Calculations on an unsupported (001) nanosheet comprising 6 cationic layers of t-ZrO2 (P42/nmc) (Miller indices referred to a 3.6 × 3.6 × 5.2 Å cell, 4 H2O adsorbed per 26 Å² surface cell on each side) with r²SCAN+rVV10 (remark: not checked against measurements; it may have no barrier to the lower form; some molecules are loosely bound and turn easily; sensitive to the arrangement of H; only metastable; the k-mesh can miss a band edge) yield an electron affinity E_vac − EC (bulk EC, avg. of both faces) of 2.95 eV. With one-shot HSE06 on r²SCAN+rVV10 orbitals and geometries, we obtain for an unsupported 12-cation-layer Hf0.5Zr0.5O2 (011) slab cleaved from the monoclinic P21/c phase (bare, with alternating planes of hafnium and zirconium) (remark: not checked against measurements; the k-mesh can miss a band edge) an electron affinity E_vac − EC (bulk EC, avg. of both faces) of 1.60 eV. With HSE06 on r²SCAN+rVV10 geometries, we obtain for an unsupported (100) nanosheet comprising 8 cationic layers of t-HfO2 (P42/nmc) (Miller indices refer to a 3.6 × 3.6 × 5.2 Å cell, 1 O per 37 Å² cell on each surface replaced by 2 F each) (remark: not checked against measurements; it may have no barrier to the lower form; only metastable; the k-mesh can miss a band edge) an electron affinity χ referenced to the bulk CBM on the side with the higher vacuum level of 3.84 eV and a χ (bulk CBM, lower-E_vac side) of 3.19 eV.